{"compound": "monoclinic HfO2", "space_group": "P21/c", "system": "As on O's site, on the O site with 3 Hf neighbours at a mean 2.08 Å, net spin 0 μB at charge +7 and 1 μB at charge +6", "method": "HISS", "remark": "it has rearranged away from the named sites; one charge is never the lowest (negative U); an unsure charge correction", "configuration-coordinate difference ΔQ between the q = +7 and q = +6 equilibrium geometries [amu^½ Å]": 6.56, "maximum atomic displacement between charge states +7 and +6 [Å]": 0.62}
{"compound": "clean Mo(110)", "system": "Mo(CO)6 adsorbed on a full inhibitor layer of isopropanol (bound by iPrOH → C3H7O* + ½ H2; 3.9 per nm²), 1.54 nm² periodic slab model", "method": "rev-vdW-DF2//r2SCAN+rVV10", "remark": "not checked against measurements", "adsorption energy for molecular (undissociated) adsorption, negative if favourable [eV]": -0.25}
{"compound": "adlayer of Cp on Mo/N-terminated β-Mo2N(001)", "system": "periodic surface cell of 1.62 square nanometres", "method": "r2SCAN+rVV10//rev-vdW-DF2", "remark": "not checked against measurements; a forced packing, past saturation; the program warned about an electronic state", "average formation energy per adsorbate at a coverage of 4.3 nm⁻², relative to gas-phase CH4 and H2 [eV]": 5.31, "average formation energy per adsorbate at a coverage of 5.6 nm⁻², relative to gas-phase CH4 and H2 [eV]": 6.00}
{"compound": "Ni2Al3", "space_group": "P-3m1", "system": "0.2 at% Al above stoichiometry", "method": "PBEsol + transition-state theory with r2SCAN vibrations", "remark": "the same calculation in r2SCAN missed its lab check on diffusion in compounds; leaves out a mechanism that could be faster; a lower path may exist", "activation energy for net-transport (non-tracer) diffusion of whole formula units along the c axis at 300 °C [eV]": 2.93, "common logarithm of the c-axis net-transport diffusivity (not the tracer value) of whole formula units in cm²/s at 100 °C": -43.5, "common logarithm of the c-axis net-transport diffusivity (not the tracer value) of whole formula units in cm²/s at 300 °C": -29.5, "common logarithm of the c-axis net-transport diffusivity (not the tracer value) of whole formula units in cm²/s at 400 °C": -25.7}
{"compound": "(2×2)-O_hcp/Ru(0001) at θ_O = 0.25", "system": "Cl atom (bonded to Mo, and to 2 Ru of the surface) of intact adsorbed MoOCl4, surface concentration Γ = 0.99 nm⁻²", "method": "r2SCAN on r2SCAN+rVV10 geometries", "remark": "at best metastable, as a reacted form is lower", "Bader effective charge of chlorine in the ground state [e]": -0.43, "q_Bader(Cl) with the core hole (hole charge included) [e]": 0.00, "increase in the adsorbate's Bader electron population with the core hole (an overestimate of the charge transfer)": 0.68}
{"compound": "TaB2", "space_group": "P6/mmm", "system": "neutral Ta vacancy, removed Ta referred to the pure element", "method": "RPBE on rescaled r2SCAN geometries", "remark": "not checked against measurements; the real crystal is probably full of vacancies, unlike this ideal one", "formation energy [eV]": 0.10}
{"compound": "clean Si-Co-Si trilayer-terminated CoSi2(111)", "system": "surface Co atom (bonded to H and 7 Si; 0.5 Å below the adsorbate-free surface's top heavy atom; one of 2 alike) beside reacted trisilylamine (split into H7NSi3 (on Co and Si), H (on Co) and H (on Co and Si)), surface concentration Γ = 0.91 nm⁻²", "method": "RPBE ΔSCF on r2SCAN+rVV10 geometries", "remark": "its lab check passed, but had no case like this; other products may be lower", "ΔBE(Co 2p3/2) vs. the substrate peak [eV]": -0.02}
{"compound": "reaction of H2O2 with SiH(SiH3)2(OSiH3) in water to give H2O and Si(OH)(SiH3)2(OSiH3)", "system": "undissociated solutes at 1 mol L⁻¹ in pure water, no explicit solvent molecules", "method": "r2SCAN-D4/SMD//B3LYP-D4", "remark": "checked against only a few measurements", "ΔG_rxn at 25 °C [kJ/mol]": -426.7}
{"compound": "bare Si(100) in the p(2×2) buckled-dimer reconstruction", "system": "surface Si atom (bonded to 3 Si, and to B of the adsorbate; 0.3 Å below the adsorbate-free surface's top heavy atom) beside reacted BCl3 (split into BCl2 (on Si) and Cl (on Si)), surface concentration Γ = 0.85 nm⁻²", "method": "r2SCAN ΔSCF on r2SCAN+rVV10 geometries", "remark": "its lab check passed, but had no case like this; other products may be lower", "Si 2p3/2 binding energy (referenced to the vacuum level of the adsorbate-free surface, calibrated to one measured line) [eV]": 104.37, "ΔBE(Si 2p3/2) vs. the substrate peak [eV]": 0.12, "initial-state Si 2p3/2 chemical shift referenced to the substrate signal [eV]": -0.04, "final-state component of the Si 2p3/2 CLS (referenced to the substrate line) [eV]": 0.16}
{"compound": "free-standing rutile (P42/mnm) SnO2(101) slab with 6 cation layers", "system": "27 Å² surface cell, 1 × (one O swapped for 2 F) on each of the top and bottom faces", "method": "r2SCAN+rVV10", "remark": "the same calculation in HSE06 missed its lab check; the k-mesh can miss a band edge", "IP (bulk VBM, average of both sides) [eV]": 9.11}
{"compound": "a free-standing (001) film of 6 cation layers cut from θ (C2/m) Al2O3", "system": "indexed on a 11.8 × 2.9 × 5.6 Å cell, 2×1 cell, with 1 × (3 O replaced by 2 N) on each face per 34 Å² cell", "method": "r2SCAN+rVV10", "remark": "not checked against measurements", "effective coordination number in cation layer 1 from the surface, averaged over both faces": 3.8, "effective coordination number in cation layer 2 from the surface, averaged over both faces": 4.6, "effective coordination number in cation layer 3 from the surface, averaged over both faces": 4.9}
{"compound": "neutral Ar atom interacting with a neutral Sc atom in vacuum", "system": "most stable electronic state found within the spin-unrestricted approach", "method": "scalar-relativistic Hartree-Fock", "remark": "unlike r2SCAN's", "net number of unpaired electrons at 0.25 Å": 3, "net number of unpaired electrons at 0.45 Å": 3, "net number of unpaired electrons at 1.1 Å": 5}
{"compound": "CF3 adsorbed on Si0.5Ge0.5(100)-(2×1), with one H on each dimer atom", "system": "coverage 0.82 per nm², intact", "method": "RPBE-D3//r2SCAN+rVV10", "remark": "not checked against measurements; one random arrangement of the alloy; at best metastable, as a reacted form is lower in r2SCAN+rVV10; a bond of the surface opens", "adsorption energy, defined as E(adsorbate/surface) − E(surface) − E(free adsorbate) [eV]": -0.95}
{"compound": "4H-SiC (P63mc) with P on 2.78% of the C sites (1.3×10²¹ cm⁻³)", "system": "periodic array of neutral dopants, site beside 4 Si (hexagonal), at the undoped r2SCAN lattice, site symmetry 3m, no spin-orbit coupling", "method": "LAK on r2SCAN geometries", "remark": "not checked against measurements; another form is close in energy, and other methods may prefer it", "Fermi level position above the CBM (pristine host, same electron density, compensating jellium) [eV]": 0.372}
{"compound": "thermal-mode ALD of NbSi2, step 1 Nb(CH3)3Cl2, step 2 Si2Cl6, step 3 H2, on the Si-terminated NbSi2(10-12) growth surface", "system": "doses: 10 Pa for 2 s then 100 Pa for 10 s then 100 Pa for 10 s, with 5 s purges", "method": "a mean-field microkinetic model on r2SCAN+rVV10//rev-vdW-DF2 (worse than guessing on published processes)", "remark": "this model missed its lab check; the model has no sink for the precursor's carbon, so any that stays limits growth; some by-products' volatility is assumed; saturation is unsure, as dense layers rebuild the surface; self-limited growth, off the film's composition, with solid NbC favoured", "net Nb atom uptake per ALD cycle at 400 °C [atoms/nm²]": 0.89, "net Si atom uptake per ALD cycle at 400 °C [atoms/nm²]": 1.1}
{"compound": "InP", "space_group": "F-43m", "system": "slip by 1/2[110] on (001), between atomic planes 1.48 Å apart", "method": "LDA on r2SCAN geometries", "remark": "not checked against measurements", "unstable stacking energy, atoms relaxed only perpendicular to the fault plane [mJ/m²]": 1761}
{"compound": "zinc blende Al0.67Sc0.33N with Mg on 4.17% of the cation sites and O on 4.17% of the anion sites", "system": "stress-free, one quasi-random Al30Sc16Mg2N46O2 cell", "method": "HSE06 on r2SCAN+rVV10 geometries", "remark": "not checked against measurements", "valence band offset relative to the wurtzite phase (anion-aligned) [eV]": -0.17, "conduction-band offset relative to the wurtzite phase, aligned at the anions [eV]": -0.70}
{"compound": "Si dangling bond (backed by two Si and one O) near the interface of SiO2 on Si(001) (model 3)", "system": "0.7 Å into the Si from interface 2, total charge 0, reaction: Si-H → H in one of that atom's back bonds", "method": "HISS", "remark": "one path at one site in one model; the same calculation in HSE06 missed its lab check", "activation barrier in the forward direction [eV]": 2.18, "reverse barrier [eV]": 0.10, "ΔE = E_final − E_initial [eV]": 2.08}
{"compound": "neutral La atom interacting with a neutral Pt atom in vacuum", "system": "state: lowest found, energy reference: free atoms", "method": "scalar-relativistic r2SCAN", "remark": "not checked against measurements; r2SCAN's free La atom has a configuration that isn't the lowest in ωB97M-V; lacks spin-orbit coupling, which matters here", "energy relative to the separated atoms at R = 1.2 Å [eV]": 123.4, "energy relative to the separated atoms at R = 1.3 Å [eV]": 75.16, "energy relative to the separated atoms at R = 1.4 Å [eV]": 44.85, "energy relative to the separated atoms at R = 1.5 Å [eV]": 25.60, "energy relative to the separated atoms at R = 1.6 Å [eV]": 13.34, "energy relative to the separated atoms at R = 1.8 Å [eV]": 0.388}
{"compound": "wurtzite AlN", "space_group": "P63mc", "system": "C on N's site, net spin 1 μB at charge 0 and 0 μB at charge -1", "method": "r2SCAN", "remark": "this level is far from its measurements; such values missed their lab check", "structural relaxation energy of the q = 0 state from the atomic positions of the q = -1 state [eV]": 0.68, "Huang–Rhys factor for lattice relaxation after the charge-state change -1 → 0, evaluated in charge state 0": 10, "ħω_eff, charge state q = 0, along the 0/-1 configuration coordinate [meV]": 58, "structural relaxation energy of the q = -1 state from the atomic positions of the q = 0 state [eV]": 0.77, "Huang–Rhys factor for lattice relaxation after the charge-state change 0 → -1, evaluated in charge state -1": 11, "ħω_eff, charge state q = -1, along the 0/-1 configuration coordinate [meV]": 64}
{"compound": "gaseous tetrakis(ethylmethylamido)hafnium (Hf(NEtMe)4)", "system": "Hf atom (bonded to 4 N), isolated gas-phase molecule", "method": "HSE06 ΔSCF on r2SCAN+rVV10 geometries", "remark": "its lab check passed, but lacked some of these elements; its calibration, in a metal, may not carry over; less sure for a transition metal in a compound", "Hf 4f7/2 photoelectron peak position on a vacuum-referenced binding-energy scale calibrated with one experimental line [eV]": 20.13}
{"compound": "SiF(OH)⁺ formation from gaseous SiOF(OH)⁺ by neutral loss of O", "method": "ωB97M-V//ωB97X-D3(BJ)", "remark": "not checked against measurements", "ΔE_diss(0 K) [eV]": 4.36}
{"compound": "m-ZrO2", "system": "V_Zr, charge -1, spin 1/2, about C1 symmetry, nucleus: Zr with 7 O at 1.92 to 2.75 Å, 2.75 Å from the atom with the most spin", "method": "DD-PBE0 on HSE06 geometries", "remark": "the state is in doubt; the isotropic part is numerically unsure by about 3 MHz; the isotropic part lacks core polarization", "⁹¹Zr isotropic hyperfine coupling constant [MHz]": 2.19}
{"compound": "ZnO (P63mc) with Mo on 6.25% of the Zn sites (2.6×10²¹ cm⁻³)", "system": "periodic array of neutral dopants, at the undoped r2SCAN lattice, no spin-orbit coupling", "method": "r2SCAN", "remark": "the same calculation in HSE06 missed its lab check", "Burstein–Moss shift of the undoped host at the same electron concentration in the rigid-band approximation [eV]": 1.998, "optical effective mass m*_opt from rigidly filling the undoped host's conduction band with as many electrons [mₑ]": 0.584, "unscreened Drude plasma frequency of the pure host with equivalent rigid-band electron doping [eV]": 2.50}